DFT results

Q: What does r2SCAN+rVV10 give for the ligand transfer F* + Ga(NMe2)3 → NMe2* + GaF(NMe2)2, which hands NMe2 to a top Al atom (originally bonded to 2 O and 2 F) on amorphous Al2O3 with 7.2 F per nm² (1.11 nm² cell) (remark: one patch of a glass that a learned potential made; the surface is metastable, as it has a lower form)?
A: The Bader charge of the reacting Al atom at the transition state is 2.57 e, the Bader charge of the reacting F atom at the transition state is -0.85 e, the Bader charge of the reacting Ga atom at the transition state is 1.79 e and the Bader charge of the reacting N atom at the transition state is -1.47 e.